Simulation summary

Pb5CdSe3Te3 (P3m1)
functional: DFT (LDA)
hole mass (harmonic mean over directions): 0.190 m_e